First-principles data

Crystal, Functional, Remark, Thermochemical onset at 0 K [eV]
gas-phase dissociative electron attachment e⁻ + Mo(NtBu)H2 → Mo(NtBu)H⁻ + H, r²SCAN-D4//ωB97X-D3(BJ), not checked against measurements; a ground state's spin is unsure, 2.14
ion-pair production in the gas phase (e + Rh(PF₃)₃ → Rh(PF₃)₂⁺ + PF₃⁻ + e), r²SCAN-D4//ωB97X-D3(BJ), not checked against measurements, 9.18
gas-phase dissociative ionization e⁻ + BMe(NH2)2 → BMe(NH2)⁺ + NH2 + 2 e⁻, B2GP-PLYP-D3(BJ)//ωB97X-D3(BJ), not checked against measurements, 11.44
the gas-phase dissociative electron attachment e⁻ + MgBr(NH2) → MgBr⁻ + NH2, PBE0-D3(BJ)//ωB97X-D3(BJ), not checked against measurements, 1.74
EI fragmentation IrO + e⁻ → O⁺ + Ir + 2e⁻ in the gas phase, r²SCAN-D4//ωB97X-D3(BJ), "not checked against measurements; includes a large, rough spin-orbit shift; a ground state's spin is unsure", 18.62
gas-phase dissociative ionization e⁻ + SiH3(NMe2) → SiH3⁺ + NMe2 + 2 e⁻, CCSD(T)//ωB97X-D3(BJ), not checked against measurements, 11.92
MoClBr₃⁺ + Cl + 2e⁻ channel in electron ionization of gaseous MoCl₂Br₃, PBE0-D3(BJ)//ωB97X-D3(BJ), not checked against measurements, 10.33
gas-phase electron-impact dissociative ionization e + Mo(CO)₄(PH₃) → Mo(CO)₃(PH₃)⁺ + CO + 2e, r²SCAN-D4//ωB97X-D3(BJ), not checked against measurements, 9.45